DFT results

With GGA-PBEsol, we obtain for Y3Al intermetallic (space group Pm-3m) a cell volume per atom of 26.1 A^3/atom.

With PET-OMAD-S (machine-learned potential), we obtain for Zn4SSe2Te (space group Pmm2) an E_form of -0.62 eV/atom.

Calculations on Ca4Sn2Te7Se (space group Pm) with WC (remark: doubtful) yield a density of states within about 0.4 eV of the Fermi energy of 0.416 states/eV per atom.

With GGA-PBEsol, we obtain for strontium calcium magnesium sulfide (SrCaMgS3) (space group C2/c) a transverse sound velocity vt of the polycrystalline aggregate of 3.500 km/s and a Debye temperature from elastic wave velocities of 411.4 K.

With PET-OMAD-S (machine-learned potential), we obtain for aluminum nitride (AlN) (space group Fm-3m) an isotropic average of the lattice thermal conductivity tensor at 300 K of 61.80 W/(m K) and a directionally averaged lattice thermal conductivity at 300 K without isotope scattering of 61.85 W/(m K). Experiment gives AlN (P63mc) a thermal conductivity of 260 W/(m K) (ceramic, >99.8% purity).

Calculations on YTiNO2 (space group I212121) with mBEEF yield an E_form of -2.96 eV/atom.

With BEEF-vdW, we obtain for YNiRh intermetallic (space group P-6m2) (remark: doubtful: the average over energy may be far from the value at the Fermi level itself, and can even change the other way) a density of states within about 0.2 eV of the Fermi energy of 0.451 states/eV per atom.

With PBEsol+DMFT, we obtain for lanthanum nickel oxide (LaNiO2) (space group P4/mmm) ((100) in-plane biaxial strain of -2%) a calculated energy band gap of 0.00 eV.